compound, space group, case, method, remark, result
TiTa2Si6, C222, -, r²SCAN+SOC, -, volume 14.2 Å³/atom
RbClF2, C2/m, on the lattice of CsClF2, PBEsol, -, calculated band gap 3.53 eV
NbMoSeTe3, P3m1, "+3% biaxial strain in the (0001) plane, other dimensions held", optB86b-vdW, "doubtful: a missing or small moment may come from starting with too little spin, or none", largest spin moment on one atom 0.000 μB
Nb5Pt3, Cmmm, -, BEEF-vdW, -, energy of formation -0.44 eV/atom
MoPt4, I4/m, -, PET-OMat-S (machine-learned potential), -, volume 15.5 Å³/atom
CsMg4PAs2, P4/mmm, pressure: 1.5 GPa, vdW-DF-cx, -, volume 25.0 Å³/atom
ScRhGe, P-62m, -, LDA, -, density of states within about 0.2 eV of the Fermi level 0.422 states/eV per atom
Cs2H2S, I4/mmm, -, PET-OMAD-S (machine-learned potential), without LO-TO splitting, top optical phonon 4087 cm-1